Hf2Ti3Si4 [P21/c, No. 14] / DFT (r2SCAN) / reflectance (450 nm) 45 % / reflectance (550 nm) 49 % / reflectance (633 nm) 48 % / reflectance (650 nm) 48 %
LaAg2SnGe [I4mm, No. 107] / DFT (r2SCAN) / reflectance (450 nm) 51 % / reflectance (550 nm) 51 % / reflectance (633 nm) 48 % / reflectance (650 nm) 48 %